Calculated properties

Formula & Symmetry & System & Functional & Remark & Result & expt. \\
\hline
tetragonal PtCu3La2Ge4 & P-4m2 & neutral lanthanum vacancy defect, 30-atom cell & HSE06 & - & density of states within about 0.4 eV of the Fermi level 0.384 states/eV per atom & - \\
monoclinic Ge3C4 & Cm & - & vdW-DF3-opt2 & - & density of states within about 0.4 eV of the Fermi level 0.168 states/eV per atom & - \\
hexagonal Au2Nb & P6/mmm & cobalt substitutional on gold, 1 in 18 & v2-sregTM & - & density of states within about 0.4 eV of the Fermi level 0.401 states/eV per atom & - \\
MgTi2Rh3 & P4/mmm & - & r2SCAN+SOC & - & density of states within about 0.4 eV of the Fermi level 0.736 states/eV per atom & - \\
L12 PtFe3 & - & antimony substitutional on platinum, 1 in 8 & HISS & doubtful: the cells may be in different spin or electronic states, so their differences needn't come from the stated change & density of states within about 0.4 eV of the Fermi level 0.185 states/eV per atom; spin polarisation near the Fermi level -1.94 %; net spin moment of the cell 75.96 μB; largest spin moment on one atom 3.231 μB & - \\
monoclinic Zr5Hf2C3N4 & Cm & neutral zirconium vacancy defect (site 1 of 5), 42-atom cell & r2SCAN & - & density of states within about 0.4 eV of the Fermi level 0.214 states/eV per atom & - \\
Ca2CoSn8 & P4/mmm & - & HSE06 & - & density of states within about 0.4 eV of the Fermi level 0.349 states/eV per atom & - \\
monoclinic Au4Ti & C2/m & - & r2SCAN+rVV10 & - & density of states within about 0.4 eV of the Fermi level 0.676 states/eV per atom & - \\
VW4CN4 & P3m1 & neutral N-on-C antisite, 40-atom cell & HSE06 & doubtful: the cells may differ in a second way, such as a distortion that only some of them made, so their differences needn't come from the stated change & density of states within about 0.4 eV of the Fermi level 0.309 states/eV per atom & - \\
hexagonal Hf5Ge3 & P63/mcm & - & r2SCAN & - & density of states within about 0.4 eV of the Fermi level 0.457 states/eV per atom & - \\
rhombohedral CuNi2PdSc4 & R-3m & - & r2SCAN+SOC & - & density of states within about 0.4 eV of the Fermi level 0.645 states/eV per atom & - \\
Zr5Al2Sb & Fmmm & neutral Al vacancy, 32-atom cell & r2SCAN & doubtful: the average over energy may be far from the value at the Fermi level itself, and can even change the other way & density of states within about 0.4 eV of the Fermi level 0.982 states/eV per atom & - \\
trigonal Pd3Pt3Ge2Si & P3 & neutral antisite silicon on the germanium sublattice (3-fold site), 27-atom cell & r2SCAN & - & density of states within about 0.4 eV of the Fermi level 0.190 states/eV per atom & - \\
tetragonal InCu2Au & I-4m2 & - & LDA & - & density of states within about 0.4 eV of the Fermi level 0.285 states/eV per atom & - \\
monoclinic Al5Ni2Ru3 & P2/m & - & r2SCAN & - & density of states within about 0.4 eV of the Fermi level 0.267 states/eV per atom & - \\
monoclinic NiBaSi2 & P21/m & - & HSE06 & - & density of states within about 0.4 eV of the Fermi level 0.417 states/eV per atom & - \\
triclinic La6GeP2Te3 & P-1 & neutral antisite tellurium on the phosphorus sublattice, 36-atom cell & HSE06 & doubtful: the average over energy may be far from the value at the Fermi level itself, and can even change the other way & density of states within about 0.4 eV of the Fermi level 0.322 states/eV per atom & - \\
cubic PdTlF3 & Pm-3m & - & rev-vdW-DF2 & - & density of states within about 0.4 eV of the Fermi level 0.275 states/eV per atom & - \\
Mn3Si & R-3m & - & LDA & - & density of states within about 0.4 eV of the Fermi level 1.296 states/eV per atom; spin polarisation near the Fermi level 44.99 %; largest spin moment on one atom 1.583 μB & Mn3Si (Heusler type, Fm-3m): ordered moment 0.2 μB (for Mn, Mn II site, approximate) \\
Sn4Ge11Si & P3m1 & neutral Sn vacancy (site 4 of 4), 48-atom cell & HSE06 & doubtful: a label or description may not fit the structure that was computed & density of states within about 0.4 eV of the Fermi level 0.124 states/eV per atom & - \\
rhombohedral Sn2CuSeS3 & R-3m & neutral antisite tin on the sulfur sublattice, 28-atom cell & LDA & - & density of states within about 0.4 eV of the Fermi level 0.276 states/eV per atom & - \\
triclinic Ag3BaSb2 & P-1 & neutral nitrogen interstitial, 24-atom cell & PBEsol & - & density of states within about 0.4 eV of the Fermi level 0.251 states/eV per atom & - \\
tetragonal Pd9Hf2Mg & P4/mmm & - & HSE06 & - & density of states within about 0.4 eV of the Fermi level 0.277 states/eV per atom & - \\
L12 Cu3Pd & Pm-3m & tantalum substitutional on copper, 1 in 24 & r2SCAN & - & density of states within about 0.4 eV of the Fermi level 0.292 states/eV per atom & - \\
tetragonal AgBF5 & P4/n & - & PBEsol & - & density of states within about 0.4 eV of the Fermi level 0.174 states/eV per atom & - \\
tetragonal BiLa14Mg & P4/mmm & neutral lanthanum vacancy defect (site 2 of 5), 32-atom cell & LDA & - & density of states within about 0.4 eV of the Fermi level 1.370 states/eV per atom & - \\
rhombohedral AlV3Zr2 & R-3m & molybdenum substitutional on zirconium, 25% Mo & r2SCAN & - & density of states within about 0.4 eV of the Fermi level 1.267 states/eV per atom & - \\
trigonal dimagnesium germanide & P31m & lead substitutional on magnesium (4-fold site), 1 in 18 & r2SCAN & - & density of states within about 0.4 eV of the Fermi level 0.248 states/eV per atom & - \\
SnGe11 & C222 & - & GFN1-xTB (tight binding) & - & density of states within about 0.4 eV of the Fermi level 0.073 states/eV per atom & - \\
rhombohedral Al8LaCa3 & R3m & neutral aluminum vacancy defect (site 4 of 4), 48-atom cell & r2SCAN+SOC & - & density of states within about 0.4 eV of the Fermi level 0.480 states/eV per atom & - \\
tetragonal CoIrMo2 & P4/mmm & - & r2SCAN & - & density of states within about 0.4 eV of the Fermi level 0.710 states/eV per atom & - \\
tetragonal Ru2MgB2 & P4/mbm & platinum substitutional on ruthenium, 1 in 12 & HSE06 & - & density of states within about 0.4 eV of the Fermi level 0.198 states/eV per atom & - \\